Crystal  Symmetry  Theory  Remark  Energy of formation [eV/atom]
Hf2Nb3CN4  Cm  optB88-vdW  doubtful: it includes the strain energy of another functional's geometry  -1.53
Hg3SeTe2  P-3m1  SevenNet-l3i5 (machine-learned potential)  -  -0.03